First-principles data

- ordered CuGa0.5Al0.5O2 in No. 164: GGA-PBEsol electron band mass 0.54 m0
- Rb6ScAlO6 in No. 8: GGA-PBE electron band mass 0.42 m0
- ordered Si0.5Ge0.5 in No. 44: vdW-DF2 electron band mass 0.25 m0
- NaLi2CuS2 in No. 187: GGA-PBEsol electron band mass 0.13 m0
- GaAl2B2N5 in No. 160: GGA-PBE electron band mass 0.41 m0
- ordered SnS0.5Se1.5 in No. 12: r2SCAN+rVV10 (remark: doubtful) electron band mass 0.29 m0
- K2TaVO6 in No. 38: GGA-PBEsol electron band mass 0.76 m0
- B5N2P3 in No. 44: GGA-PBE electron band mass 0.34 m0
- Ga3AlAs4 in Amm2, at 8 GPa: RPBE+D3 (remark: doubtful) electron band mass 0.20 m0
- Cu2PbO2 in C2/c: r²SCAN electron band mass 0.41 m0
- Ba2SrZr3O9 in No. 164: GGA-PBE electron band mass 0.50 m0
- ordered In0.75Ga0.25Se in No. 156, -2% strain applied along the [11-20] axis: PBE+D3(BJ) electron band mass 0.09 m0